{"compound": "Ga2 Ir1 Rh1 Y1", "space_group": "I4̄m2, No. 119", "method": "DFT (r2SCAN)", "unscreened Drude plasma energy [eV]": 4.87, "lowest of the three principal unscreened plasma energies [eV]": 4.20, "ħω of the lowest plasmon [eV]": 14.54, "total solar absorptance of an opaque surface [%]": 43, "visible light transmission (VLT) through a 10 nm film [%]": 25, "spectral width of the hyperbolic regime [eV]": 0.00}